[DFT (r2SCAN)] TiSb2 (titanium diantimonide) in I4/mcm, no. 140, neutral antisite Sb on the Ti sublattice (Sb_Ti), 24-atom cell, Sb-rich: defect formation energy = 1.97 eV